The reaction Mg-O + NH3 → Mg-NH2 + H-O of one molecule with one Mg-O bond in a-MgSiO₃ (one representative bond (d = 2.19 Å), attacked Mg with 6 O neighbours, leaving O with 1 Si and 3 Mg neighbours at 90°, 90°, 99° to the bond, pre-reaction complex) was studied in r2SCAN+rVV10 (remark: a learned potential made the glass; other bonds change too), where its q_Bader(attacked Mg) equals 1.73 e, its Bader charge on the leaving O atom equals -1.64 e, its Bader charge on the N atom of the molecule equals -1.41 e and its net Bader charge on the transferring H equals 0.44 e.